Simulation summary

LaY3O6 in R3, rhombohedral, neutral interstitial Li atom, 30-site supercell, all Δμ = 0 relative to the elemental phases
functional: r2SCAN+D3(BJ)-ATM
formation enthalpy: 1.55 eV

OsGa2 in Fddd, orthorhombic, neutral Ga-on-Os antisite defect, Ga-rich case, periodic cell with 36 atoms
functional: GGA-PBEsol
formation enthalpy: 2.45 eV

Sc3C2 in P-3m1, trigonal, neutral Sc vacancy (3-fold site), C-rich case, periodic cell with 35 atoms
functional: GGA-PBEsol
formation enthalpy: 4.19 eV

IrPd2Te6 in P-31m, trigonal, neutral Te vacancy, 27-site supercell, all Δμ = 0 relative to the elemental phases
functional: vdW-DF-cx
remark: doubtful: it includes the strain energy of another functional's geometry
formation enthalpy: 2.26 eV